Simulation summary

r2SCAN meta-GGA predicts that an In atom (bonded to 5 O and 1 H; to 6 O without the defect; 2.31 Å from the defect) at an O vacancy holding one H (charge +1; as H on metal; the missing O was bonded to 4 In; nearest metals In at 2.1 Å, In at 2.3 Å, In at 2.3 Å, In at 2.5 Å and Ga at 3.5 Å) in amorphous In-Ga-Zn-O (In:Ga:Zn = 3:1:2) (remark: such values missed their lab check, which had only other elements; a learned potential made the glass) has a quadrupole coupling constant C_Q of ¹¹⁵In of -168 MHz and an EFG asymmetry parameter η of 0.71. r2SCAN+rVV10 gives bis(ethylcyclopentadienyl)ruthenium adsorbed on a full inhibitor layer of iodoethane (bound by EtI → C2H5* + I*; 2.7 per nm²), less one molecule per cell, on bare Cu(111) (1.48 nm² cell) a d$_{min}$(C_molecule–Cu_surface) of 2.59 Å, a height of the precursor's Ru relative to the undisturbed layer's topmost non-H atom of 1.9 Å and a net Bader charge on the adsorbed molecule of 0.01 e. ωB97M-V/SMD//B3LYP-D4 predicts that the third transition state in the aqueous cleavage of the Si-Ge bond of SiH2(OH)-GeH3 (a cluster model of SiGe) by F⁻ (3 further explicit waters, etchant at 1 mol/L, associative path; at this point: H transfer) has a charge of the central Si in Knizia's intrinsic atomic orbital scheme of 1.43 e and an IAO charge on the leaving Ge of -0.13 e. scalar-relativistic ωB97M-V predicts that an isolated pair of neutral Rh and Ba atoms (lowest electronic state found, relative to the separate atoms) (remark: not checked against measurements) has an E$_{int}$ at R = 0.8 Å of 680.7 eV, an E$_{int}$ at R = 0.9 Å of 429.8 eV, an E$_{int}$ at R = 1 Å of 267.6 eV, an E$_{int}$ at R = 1.1 Å of 165.3 eV, an E$_{int}$ at R = 1.2 Å of 101.6 eV and an E$_{int}$ at R = 1.3 Å of 62.04 eV. PBEsol + Boltzmann transport predicts that V$_{2}$B$_{3}$ (Cmcm) (remark: the same calculation in r2SCAN missed its lab check) has a phonon-limited electrical resistivity along a at 673 K of 34.1 μΩ cm, an electron-phonon resistivity at 673 K along [010] of 41.5 μΩ cm, a phonon-limited electrical resistivity along c at 673 K of 26.4 μΩ cm and a phonon-limited electrical resistivity at 673 K, averaged over directions of 32.9 μΩ cm. ωB97M-V//ωB97X-D3(BJ) predicts that the gas-phase dissociative electron attachment e⁻ + dmbd → CH3C(CH2)C(CH)CH3⁻ + H (parent molecule: 2,3-dimethyl-1,3-butadiene) (remark: not checked against measurements) has a 0 K thermochemical limit for the reaction of 3.67 eV. r2SCAN on an unrelaxed geometry taken from a crystal gives gaseous Nb2(C6H7P)4Cl8 (C6H7P has SMILES Pc1ccccc1) (from the crystal with space group Pbca, 4 formula units per primitive cell) an energy of the S = 1 state relative to the S = 0 state of 179 kJ/mol, an energy of the S = 2 state relative to the S = 0 state of 502 kJ/mol and an energy of the S = 3 state relative to the S = 0 state of 830 kJ/mol. r2SCAN-D4//ωB97X-D3(BJ) predicts that the gas-phase dissociative electron attachment e⁻ + Pd(allyl)(NH2) → Pd(allyl)⁻ (rearranged) + NH2 (remark: not checked against measurements) has a 0 K thermochemical limit for the reaction of 2.06 eV. PBE0-D3(BJ)//ωB97X-D3(BJ) predicts that gaseous FeCp2 (name: bis(cyclopentadienyl)iron) (remark: not checked against measurements; the ion is at best metastable) has an adiabatic electron affinity (AEA) of 0.01 eV and a vertical detachment energy (VDE) of the anion of 0.59 eV. a collision-limit estimate on CCSD(T)//PBE0-D3(BJ) predicts that the gas-phase reaction BiH2(NHMe) → BiH2 + NHMe (remark: not checked against measurements) has a log10 of an upper bound on the high-pressure rate constant in s⁻¹ at 200 °C of -2.7, a log10 of an upper bound on the high-pressure rate constant in s⁻¹ at 300 °C of 0.9 and a log10 of an upper bound on the high-pressure rate constant in s⁻¹ at 400 °C of 3.4. rev-vdW-DF2 gives the reaction Ta(N(CH3)2)4(NH)* → Ta(N(CH3)2)3(NH)* + N(CH3)2* on N-terminated ε-TaN(10-11) (remark: this method missed its lab check; no saddle, as the path falls straight to the products) a barrier along the proposed path, relative to the adsorbed reactant of 0.32 eV. r2SCAN+rVV10 predicts that a free-standing (010) slab of monoclinic (P21/c) Hf$_{0.5}$Zr$_{0.5}$O$_{2}$ with 8 cation layers (Hf and Zr ordered on alternating planes, unpassivated) (remark: the same calculation in HSE06 missed its lab check; the k-mesh can miss a band edge) has an E$_{vac}$ − E$_{VBM}$(bulk) on the side with the higher vacuum level of 8.17 eV and a bulk-based ionization potential (IP) of the surface with lower E$_{vac}$ of 8.14 eV. RPBE//rev-vdW-DF2 gives the reaction BC* → B* + C* on Ru/Si-terminated CsCl-type RuSi(110) (remark: the surface itself rearranges) an intrinsic activation energy of the surface step, from the adsorbed reactant of 1.35 eV. PBEsol on rescaled r2SCAN geometries gives a freestanding 1.13-nm-thick (110)-oriented thin film of MoSi$_{2}$ (I4/mmm) (5 atomic planes, ordered array of 5.6 F adatoms per nm² on the upper surface, at 300 K, current flow in the [1$\bar{1}$$\bar{1}$] direction) (remark: not checked against measurements) a conductance per unit width in the ballistic limit (Fermi energy shifted by -0.2 eV) of 7.44 G₀/nm, a conductance per unit width in the ballistic limit (Fermi energy shifted by -0.1 eV) of 5.30 G₀/nm, a conductance per unit width in the ballistic limit (Fermi energy shifted by +0.1 eV) of 4.30 G₀/nm and a conductance per unit width in the ballistic limit (Fermi energy shifted by +0.2 eV) of 5.20 G₀/nm. r2SCAN-D4/SMD//B3LYP-D4 with 12 explicit outer waters gives the aqueous equilibrium [Cu(C6H4O2)(H2O)2] + C6H4O2²⁻ ⇌ [Cu(C6H4O2)2]²⁻ + 2 H2O (ligand, in any protonation state: catecholate) (remark: the same calculation in ωB97M-V/SMD missed its lab check; the method's mean absolute error on like measurements is 1.9 log units; a ligand is largely a radical, so the oxidation state is only formal) a log K for binding at 25 °C of 14.0. r2SCAN meta-GGA gives an O atom (bonded to 3 In and 1 Zn; 3.50 Å from the defect) at interstitial H (charge -1; as a hydroxyl; nearest metals Zn at 2.5 Å, In at 2.6 Å, In at 2.7 Å, Zn at 2.8 Å and In at 2.8 Å) in amorphous In-Zn oxide (In:Zn = 1:1) (remark: such values missed their lab check; a learned potential made the glass; it may ionize in a larger cell; metals trap two of the electrons, and in HSE06 such forms are almost never as stable as charge +1; includes a lasting rearrangement of the glass) a nuclear quadrupole coupling constant C_Q of ¹⁷O of -3.13 MHz and an EFG asymmetry parameter η of 0.51. scalar-relativistic r2SCAN gives an isolated pair of neutral Sn and La atoms (lowest electronic state found, classical scattering by the repulsive part of the potential, La striking Sn at rest, by laboratory energy) (remark: not checked against measurements) a nuclear stopping cross-section S$_{n}$(E) at E = 217 eV of 653 eV Å², a nuclear stopping cross-section S$_{n}$(E) at E = 651 eV of 1220 eV Å², a nuclear stopping cross-section S$_{n}$(E) at E = 2170 eV of 2270 eV Å² and a nuclear stopping cross-section S$_{n}$(E) at E = 6510 eV of 3650 eV Å². harmonic transition-state theory on optB88-vdW//rev-vdW-DF2 gives the reaction Mo(C2H4)Cp2Cl* → MoCp2Cl* + C2H4* on Mo(110) (remark: the same calculation in rev-vdW-DF2 missed its lab check on barriers) a log10 of the forward rate constant in s⁻¹ at 200 °C of 8.4, a log10 of the forward rate constant in s⁻¹ at 300 °C of 9.2, a log10 of the forward rate constant in s⁻¹ at 400 °C of 9.7 and a lg(k$_{rev}$/s⁻¹) at 300 °C, site-normalised, unit coverages of 9.0. ωB97M-V//ωB97X-D3(BJ) gives the gas-phase ion-pair formation e⁻ + CF3CHFCF3 → CF3CHFCF2⁺ + F⁻ + e⁻ (parent molecule: 1,1,1,2,3,3,3-heptafluoropropane) (remark: not checked against measurements) a 0 K thermochemical limit for the reaction of 10.59 eV. CCSD(T)//ωB97X-D3(BJ) gives the gas-phase dissociative electron attachment e⁻ + ZnHMe → ZnH + CH3⁻ (remark: not checked against measurements) a 0 K thermochemical limit for the reaction of 3.18 eV. DFT-LDA gives wurtzite GaN co-doped with Ca (25% of cation sites) and Si (25% of cation sites) (relaxed lattice parameters and positions (zero stress), one Ga$_{24}$Ca$_{12}$Si$_{12}$N$_{48}$ SQS, no configurational averaging) (remark: the same calculation in r2SCAN+rVV10 missed its lab check) an ε$_{xx}$^∞ (x ⊥ c) of 5.62 and an electronic contribution-only relative permittivity ε$_{∞}$,33, 3 ∥ c of 5.65. ωB97M-V//PBE0-D3(BJ) predicts that the gas-phase reaction SeH(NEt2) → Se + HNEt2 (remark: not checked against measurements; the products need a change of spin) has an enthalpy of activation, ΔH‡, at T = 298 K for one step of 139.1 kJ/mol, an activation Gibbs energy ΔG‡ at 298 K and 1 bar for a single step of 139 kJ/mol, an activation Gibbs energy ΔG‡ at 500 K and 1 bar for a single step of 139 kJ/mol and an activation Gibbs energy ΔG‡ at 700 K and 1 bar for a single step of 139 kJ/mol. HSE06//r2SCAN+rVV10 predicts that the reaction HCl(g) → HCl(surface, split or whole) on otherwise bare amorphous InGaZnO$_{4}$ slab carrying 1.7 adsorbed HCl per nm² (surface unit cell of 1.16 nm²) (remark: not checked against measurements; a rebuilt layer, which a real surface needn't reach; one patch of a glass that a learned potential made) has a coverage-averaged reaction energy, 0 → this coverage of -2.20 eV and a mean energy change of the reaction on going from 0.9 nm⁻² to this coverage of -2.04 eV. LAK on r2SCAN geometries predicts that an O atom (neighbours Zn at 1.89 Å (which has 4 O), Zn at 1.98 Å (3 O), Zn at 2.05 Å (4 O), Zn at 2.27 Å (4 O); 2.54 Å from the defect) at an O vacancy holding two H (charge 0; as two H on metals; the missing O was bonded to 1 In and 3 Zn; nearest metals Zn at 1.8 Å, In at 2.1 Å, Zn at 2.1 Å, Zn at 2.6 Å and Zn at 3.5 Å) in amorphous In-Ga-Zn-O (In:Ga:Zn = 1:1:2) (remark: such values missed their lab check; a learned potential made the glass) has a nuclear quadrupole coupling constant C_Q of ¹⁷O of 1.64 MHz and an EFG asymmetry parameter η of 0.49.